compound, space group, system, method, ⟨d(Cl–Si)⟩ over 4 Si neighbors of the defect Cl [Å]
4H-SiC, "P6₃mc, #186", "Cl_C center, 4H, q = +3, point group C3v", RPBE at r²SCAN's lattice, 2.299